We ran r²SCAN on TiNbIrPt in Pmmm and found that its ε′(633 nm) is 5.3 and its ε2 at 633 nm is 29.

We ran HSE06 on C5H4O2N2 in P2_1/m and found that its theoretical min. direct gap is 4.33 eV and its theoretical energy gap including spin-orbit interaction is 4.33 eV.

We ran r²SCAN on Mg2CrTi3S8 in R-3m and found that its atomic volume is 20 Å3/atom.

We ran r2SCAN+rVV10 on KCdSb in Pnma and found that its enthalpy of formation is -0.5 eV/atom.

We ran r²SCAN on Pd6Cu2Zn in Fmmm and found that its ratio of absorption cross-section to particle volume for a small sphere suspended in water at wavelengths of 400 to 700 nm is 21 μm²/μm³ and its ratio of absorption cross-section to particle volume for a small sphere suspended in water at wavelengths of 700 to 1350 nm is 4.4 μm²/μm³.

We ran r²SCAN on Sr2GeSi in Amm2 and found that its ⟨q_Bader⟩(Sr) is 1.30 e, its ⟨q_Bader⟩(Ge) is -1.36 e and its ⟨q_Bader⟩(Si) is -1.24 e.

We ran r²SCAN on KFeZrS3 in Cmcm and found that its 3p-projected electron count per K site in the occupied bands is 6.0, its occupied K 3p band center relative to the Fermi level is -14.77 eV, its 3d-projected electron count per Fe site in the occupied bands is 6.6, its occupied Fe 3d band center relative to the Fermi level is -2.93 eV, its 4d-projected electron count per Zr site in the occupied bands is 2.8 and its 3p-projected electron count per S site in the occupied bands is 4.8.

When CaSnS2 in P2_1/c is calculated with r²SCAN, the E_hull is 41 meV/atom, the cohesive energy (E_coh) is 4.25 eV/atom, the volumetric mass density is 3.81 g/cm3 and the energy of formation including the spin-orbit interaction is -1.428 eV/atom.

We ran r²SCAN on Mo2Ga4Al3 in C2/m and found that its ε′(633 nm) is 18 and its ε2 at 633 nm is 16.

We ran r²SCAN on La2CP in P1 and found that its enthalpy of formation is -1.0 eV/atom.

When beta-strontium aluminate in P6_3 is calculated with r²SCAN, the 3p-projected electron count per Al site in the occupied bands is 0.7, the band center ε_3p − E_VBM of occupied Al states is -2.80 eV, the 2p-projected electron count per O site in the occupied bands is 5.3 and the band center ε_2p − E_VBM of occupied O states is -1.80 eV.

We ran r²SCAN on HfTi2V in P4/mmm and found that its D(EF) with spin-orbit interaction is 1.07 per eV per atom and its cohesive energy Ec including the spin-orbit interaction is 4.97 eV/atom.